Calculated properties

According to vdW-DF3-opt1, Al4NiPtRu2(110) (P4/mmm) (10.6 Å film) (remark: doubtful) has a density of states within about 0.2 eV of the Fermi level of 0.467 states/eV per atom.
According to WC, CuAg3(110) (P4/mmm) (4.0 Å film) (remark: doubtful) has a density of states within about 0.2 eV of the Fermi level of 0.262 states/eV per atom.
At the HSE level, GaPdRhBa2(100) (P4/nmm) (8.9 Å film) shows a density of states within about 0.2 eV of the Fermi level of 0.403 states/eV per atom.
At the GGA-PBEsol level, PtSbSe(11-20) (P3m1) (15.5 Å film) shows a density of states within about 0.2 eV of the Fermi level of 0.363 states/eV per atom.
According to HSE, Ge3Se4(110) (C2/m) (10.7 Å film) has a density of states within about 0.2 eV of the Fermi level of 0.136 states/eV per atom.
According to GGA-PBEsol, NiTiGe2(101) (P4/nmm) (10.1 Å film) has a density of states within about 0.2 eV of the Fermi level of 0.705 states/eV per atom.
According to r2SCAN+SOC, Sn5Pd2La4(110) (C2/m) (8.6 Å film) has a density of states within about 0.2 eV of the Fermi level of 0.583 states/eV per atom.
At the HSE level, CaMnSb2 (P4/nmm) (remark: not the ground state) shows a density of states within about 0.2 eV of the Fermi level of 0.325 states/eV per atom, a spin polarisation near the Fermi level of 0.43 % and a largest spin moment on one atom of 4.285 μB.
At the HSE level, the (100) surface of Ag2Sn (I4/mmm) (9.1 Å film) shows a density of states within about 0.2 eV of the Fermi level of 0.260 states/eV per atom.
According to OFR2, W2Mo (I4/mmm) has a density of states within about 0.2 eV of the Fermi level of 0.493 states/eV per atom and a mean Fermi velocity of 7.206 10⁵ m/s.
According to MS-PBEl, Heusler InAg2Y(110) (4.9 Å film) has a density of states within about 0.2 eV of the Fermi level of 0.483 states/eV per atom.
According to r2SCAN+rVV10, Pt2Fe(10-10) (P-62m) (6.4 Å film) has a density of states within about 0.2 eV of the Fermi level of 0.728 states/eV per atom, a spin polarisation near the Fermi level of -55.27 % and a largest spin moment on one atom of 3.479 μB.
According to GGA-PBEsol, Zn5ZrMg4(110) (P4/mmm) (4.5 Å film) (remark: doubtful) has a density of states within about 0.2 eV of the Fermi level of 0.535 states/eV per atom.
According to r²SCAN, Sn4Rh3(10-11) (R-3m) (10.5 Å film) has a density of states within about 0.2 eV of the Fermi level of 0.529 states/eV per atom.
At the HSE level, a (100) slab of cobalt monosilicide (CoSi) (P21/c) (7.6 Å film) shows a density of states within about 0.2 eV of the Fermi level of 0.212 states/eV per atom.
According to rev-vdW-DF2, ordered Hf0.5Ti0.5N(11-20) (P63/mmc) (7.7 Å film) has a density of states within about 0.2 eV of the Fermi level of 0.437 states/eV per atom.